Task: estimate the RPBE//rev-vdW-DF2 result for O(ads) on Ru(0001) precovered with acac (C5H7O2) at 1.9 ligands/nm² (1.59 nm² cell, acac: acetylacetonate) (remark: the same calculation in rev-vdW-DF2 missed its lab check on clean surfaces; the clean surface's cell may differ in width).
Answer: shift in adsorption energy vs. the clean surface (positive if weaker) 0.28 eV

Task: estimate the r²SCAN result for the Σ7 (321)[-111] symmetric tilt grain boundary in fcc Ag.
Answer: closest Ag-Ag approach 2.69 Å